Calculated properties

LAK on r2SCAN geometries gives tellurium-doped germanium (Fd-3m) with a substitutional dopant concentration of 6.8×10²⁰ cm⁻³ (1.56 at.%) (periodic charge-neutral doping, pristine r2SCAN lattice constants, SOC not included, using the L-valley conduction band edge) (remark: not checked against measurements) a number of free electrons per dopant of 2.